{"compound": "Al2SiSe", "space_group": "I-42d", "method": "r²SCAN", "directional harmonic mean hole mass ⟨1/m_h*⟩⁻¹ [mₑ]": 0.565}
{"compound": "V2Mo", "space_group": "Fmmm", "method": "SOGGA", "volume per atom [Å³ per atom]": 14}
{"compound": "NiAuIn4", "space_group": "P4/mmm, No. 123", "method": "PET-OMAD-S (machine-learned potential)", "remark": "doubtful: the cell and its end members may not have kept one structure", "mixing energy relative to AuIn2 and NiIn2 in the Fm-3m structure [meV/atom]": -1.604}
{"compound": "TaAgPd", "space_group": "Ama2, No. 40", "method": "PBEsol+SOC", "calculated band gap [eV]": 0.0}
{"compound": "V2Ti2CN", "space_group": "Pm, No. 6", "method": "PBEsol", "remark": "doubtful: it relaxed to a cell whose proportions differ from the given one's by over 8%", "near-Fermi-level density of states (DOS, window half-width ≈ 0.2 eV) [states/eV per atom]": 0.567, "Voigt–Reuss–Hill shear modulus [GPa]": 108.4, "aggregate Young's modulus Y (VRH) [GPa]": 279.6, "intraband plasma frequency ω_p (isotropic average) [eV]": 2.770, "directionally averaged resistivity–mean free path product [10⁻¹⁶ Ω m²]": 16.49, "Poisson's ratio (Voigt–Reuss–Hill average)": 0.289}
{"compound": "In6Sb3Te2Se", "space_group": "C2/m, No. 12", "method": "LDA (VWN)", "near-Fermi-level density of states (DOS, window half-width ≈ 0.4 eV) [states/eV per atom]": 0.398}
{"compound": "Ge3Bi2S6", "space_group": "R3m, No. 160", "method": "HISS", "near-Fermi-level density of states (DOS, window half-width ≈ 0.4 eV) [states/eV per atom]": 0.132}
{"compound": "InAu2ZnGa", "space_group": "P3m1, No. 156", "method": "HSE03", "remark": "doubtful: it relaxed to a cell whose proportions differ from the given one's by over 8%", "near-Fermi-level density of states (DOS, window half-width ≈ 0.2 eV) [states/eV per atom]": 0.273}
{"compound": "La4ZnIn", "space_group": "P4/mmm", "method": "optB88-vdW", "volume per atom [Å³ per atom]": 31}
{"compound": "Na2CdTiO4", "space_group": "I-4, No. 82", "method": "r²SCAN", "average high-frequency dielectric constant": 3.157, "directionally averaged long-wavelength refractive index": 1.777, "double refraction (n_e − n_o)": 0.066}
{"compound": "In3Al2P3As2", "space_group": "R3m, No. 160", "system": "external pressure of 6 GPa", "method": "LDA", "calculated band gap [eV]": 0.7}
{"compound": "Sn3P4", "space_group": "P-43m, No. 215", "method": "LDA", "m_e* [mₑ]": 0.33}
{"compound": "Rb2NaInF6", "space_group": "I4/m, No. 87", "system": "under biaxial strain of +3.6% in the (110) plane", "method": "PET-MAD-S 1.6 (machine-learned potential)", "volume per atom [Å³ per atom]": 17}
{"compound": "Ba2CuO3", "space_group": "Immm, No. 71", "method": "MN15-L", "near-Fermi-level density of states (DOS, window half-width ≈ 0.2 eV) [states/eV per atom]": 0.110}
{"compound": "HfSnS4", "space_group": "P-3m1, No. 164", "method": "r2SCAN+D3(BJ)", "mass density [g/cm3]": 5.194, "average nearest-neighbor distance [Å]": 2.554, "lattice parameter a [Å]": 3.644, "c-axis length [Å]": 11.83, "average Sn-site bond length (6 nearest neighbors) [Å]": 2.565}
{"compound": "AlBAs2", "space_group": "P-4m2, No. 115", "system": "under biaxial strain of +0.5% in the (001) plane", "method": "PET-OMAD-S+D3(BJ) (machine-learned potential)", "volume per atom [Å³ per atom]": 18}